{"formula": "Ga2AlP3", "sg": "Pm", "case": "neutral aluminum vacancy defect (site 1 of 2), 24-atom simulation cell, with respect to the elemental phases", "xc": "r2SCAN meta-GGA", "defect formation energy [eV]": 5.17}
{"formula": "V2ZnN", "sg": "P63/mmc", "case": "neutral nitrogen on the zinc site, 32-atom simulation cell, with respect to the elemental phases", "xc": "r2SCAN meta-GGA", "defect formation energy [eV]": 1.35}
{"formula": "Ta5NbMo6", "sg": "Immm", "case": "neutral niobium on the tantalum site (site 2 of 3), 24-atom simulation cell, with respect to the elemental phases", "xc": "r2SCAN+SOC", "remark": "doubtful: it includes the strain energy of another functional's geometry", "defect formation energy [eV]": 0.13}
{"formula": "Hf3VC2As2", "sg": "P3m1", "case": "neutral arsenic vacancy defect (next to 6 Hf), 32-atom simulation cell, with respect to the elemental phases", "xc": "PET-OMAD-S (machine-learned potential)", "defect formation energy [eV]": 2.54}
{"formula": "MoNiB2", "sg": "P21/m", "case": "neutral interstitial carbon atom, 32-atom simulation cell, with respect to the elemental phases", "xc": "BEEF-vdW", "remark": "doubtful: it includes the strain energy of another functional's geometry", "defect formation energy [eV]": 3.56}
{"formula": "La2RuSi", "sg": "R3m", "case": "neutral interstitial boron atom, 28-atom simulation cell, with respect to the elemental phases", "xc": "SG4", "remark": "doubtful: it includes the strain energy of another functional's geometry", "defect formation energy [eV]": 0.77}
{"formula": "Mg3Ir2ZnSi2", "sg": "P3m1", "case": "neutral Mg-on-Ir antisite (site 2 of 2), 32-atom cell, from the pure elements", "xc": "r2SCAN+SOC", "defect formation energy [eV]": 3.84}
{"formula": "YHfCo4", "sg": "F-43m", "case": "neutral cobalt on the hafnium site, 24-atom simulation cell, with respect to the elemental phases", "xc": "r2SCAN meta-GGA", "defect formation energy [eV]": 0.63}
{"formula": "Cd5ZnS2Se4", "sg": "Cm", "case": "neutral Se-on-S antisite (site 2 of 2), 36-atom cell, from the pure elements", "xc": "r2SCAN meta-GGA", "defect formation energy [eV]": 0.16}
{"formula": "Ca5Zn2Al", "sg": "Fmmm", "case": "neutral aluminum vacancy defect, 32-atom simulation cell, with respect to the elemental phases", "xc": "vdW-DF3-opt2", "remark": "doubtful: it includes the strain energy of another functional's geometry", "defect formation energy [eV]": 1.09}
{"formula": "Ti2ZnAl", "sg": "P4/mmm", "case": "neutral Ti-on-Al antisite, 32-atom cell, from the pure elements", "xc": "DFT (PBEsol)", "defect formation energy [eV]": 1.00}
{"formula": "CdZn2O3", "sg": "Pm", "case": "neutral cadmium vacancy defect (site 1 of 2), 24-atom simulation cell, with respect to the elemental phases", "xc": "SevenNet-0+D3(BJ) (machine-learned potential)", "defect formation energy [eV]": 4.74}
{"formula": "NaCrSe2", "sg": "P-3m1", "case": "neutral interstitial selenium, 36-atom simulation cell, with respect to the elemental phases", "xc": "r2SCAN meta-GGA", "defect formation energy [eV]": 2.14}
{"formula": "Sc12TiAl3", "sg": "P4/mmm", "case": "neutral Al vacancy (site 1 of 2), 32-atom cell, from the pure elements", "xc": "r2SCAN meta-GGA", "defect formation energy [eV]": 3.72}
{"formula": "V2Ir3Pt3", "sg": "P-6m2", "case": "neutral Pt-on-V antisite (site 2 of 2), 24-atom cell, from the pure elements", "xc": "PET-OMAD-S (machine-learned potential)", "defect formation energy [eV]": 2.27}
{"formula": "TiNb14Al", "sg": "P4/mmm", "case": "neutral niobium vacancy defect (site 1 of 5), 32-atom simulation cell, with respect to the elemental phases", "xc": "MACE-MPA-0 (machine-learned potential)", "defect formation energy [eV]": 2.58}
{"formula": "PuPt2", "sg": "Fd-3m", "case": "neutral plutonium vacancy defect, in the platinum-rich limit, using a cell of 24 atoms", "xc": "HSE06 hybrid DFT", "remark": "doubtful: it includes the strain energy of another functional's geometry", "defect formation energy [eV]": -2.77}
{"formula": "Ga5AlAsSb5", "sg": "P3m1", "case": "neutral antimony vacancy defect (site 4 of 5), 36-atom simulation cell, with respect to the elemental phases", "xc": "DFT (PBEsol)", "remark": "doubtful", "defect formation energy [eV]": 2.80}
{"formula": "Ti9InAl2", "sg": "P4/mmm", "case": "neutral aluminum vacancy defect, 24-atom simulation cell, with respect to the elemental phases", "xc": "DFT (PBEsol)", "defect formation energy [eV]": 3.69}
{"formula": "SrPd2Bi", "sg": "R-3m", "case": "neutral strontium vacancy defect, 32-atom simulation cell, with respect to the elemental phases", "xc": "r2SCAN meta-GGA", "defect formation energy [eV]": 3.41}
{"formula": "Zr4SnS8", "sg": "R-3m", "case": "neutral Zr interstitial, 26-atom cell, from the pure elements", "xc": "MS1", "remark": "doubtful: it includes the strain energy of another functional's geometry", "defect formation energy [eV]": -0.44}
{"formula": "Y3Sc2In3N8", "sg": "C2/m", "case": "neutral indium vacancy defect (site 1 of 2), 32-atom simulation cell, with respect to the elemental phases", "xc": "vdW-DF-C09", "remark": "doubtful: it includes the strain energy of another functional's geometry", "defect formation energy [eV]": 5.27}
{"formula": "Ti6Al2O", "sg": "Fm-3m", "case": "neutral aluminum vacancy defect, 36-atom simulation cell, with respect to the elemental phases", "xc": "SCAN+rVV10", "remark": "doubtful: it includes the strain energy of another functional's geometry", "defect formation energy [eV]": 4.17}
{"formula": "ScZn3AlO6", "sg": "R3m", "case": "neutral aluminum on the zinc site (site 2 of 3), 33-atom simulation cell, with respect to the elemental phases", "xc": "optB88-vdW", "remark": "doubtful: it includes the strain energy of another functional's geometry", "defect formation energy [eV]": -1.97}